Simulation summary

Q: What does DFT (r2SCAN) give for the (111) surface of CrIr3 (Pm-3m) (6.5 Å film) (remark: doubtful)?
A: The total magnetic moment per atom is 0.51 μ_B/atom.

Task: estimate the hybrid DFT (HSE06) result for the (10-10) surface of Y3AuAl3Si2 (P-62m) (12.0 Å film).
Answer: electronic density of states near the Fermi level (within about 0.2 eV) 0.350 states/eV per atom

Q: What does DFT (PBEsol) give for Ca2LaIr (No. 62)?
A: The electronic density of states near the Fermi level (within about 0.4 eV) is 0.814 states/eV per atom.

Q: What does TASK give for Cu substituting for Zn (Cu_{Zn}) (site 1 of 2) in HgZn2S3 (No. 160) (1 of 8 replaced) (remark: doubtful: the moment doesn't fit the electron count, so bands are partly filled on this k-mesh)?
A: The total spin moment m_s of the cell is 0.730 μ_B and the maximum local spin moment is 0.267 μ_B.

Task: estimate the DFT (PBEsol) result for GaAl3As3Sb (No. 25).
Answer: calculated max. energy gap near E_F 0.822 eV and calculated occupied-unoccupied gap 0.822 eV

Q: What does hybrid DFT (HSE06) give for CsTiTe2(001) surface (No. 15) (t_film = 5.9 Å)?
A: The calculated bandgap is 1.78 eV.

Q: What does hybrid DFT (HSE06) give for K2HgGeSe4 (I-42m)?
A: The calculated bandgap is 2.50 eV.

Q: What does DFT (r2SCAN) give for Fe4Rh5Zn (No. 123)?
A: The mean atomic volume is 13.4 Å³/atom.

Task: estimate the WC result for Al2Ga3P2As3 (No. 8) (remark: doubtful: it includes the strain energy of another functional's geometry).
Answer: formation energy from the elements -0.41 eV/atom

Q: What does MS2 give for aluminium monosulfide (No. 225)?
A: The electronic density of states near the Fermi level (within about 0.4 eV) is 0.367 states/eV per atom.

Q: What does DFT (r2SCAN) give for a (11-20) slab of VGaO2 (film thickness ~8 Å, plane indexed on the ordered lattice, In replacing the outermost Ga atoms) (remark: doubtful: the cells may be in different spin or electronic states, so their differences needn't come from the stated change)?
A: The electronic density of states near the Fermi level (within about 0.2 eV) is 0.325 states/eV per atom.

Q: What does BEEF-vdW give for ordered In0.5Ga0.5N(100) surface (No. 26) (t_film = 8.3 Å)?
A: The ionization potential is 5.57 eV.